Q: What does HSE06 on r2SCAN geometries give for an O atom (bonded to 1 Ga and 2 Zn; 3.61 Å from the defect) at an O vacancy (charge +2; the missing O was bonded to 3 In and 1 Zn; nearest metals In at 2.2 Å, In at 2.3 Å, In at 2.6 Å, Zn at 2.7 Å and Ga at 3.1 Å) in amorphous InGaZnO4 cooled from the melt at 3 K/ps (remark: such values missed their lab check; a learned potential made the glass)?
A: The C_Q(¹⁷O) is 5.28 MHz.